Calculated properties

We ran r2SCAN+U on Sr2Ni(PO4)2 (space group P21/c) and found that its hole mass (along b) is 4.2 m_e and its hole mass (along c) is 9.3 m_e.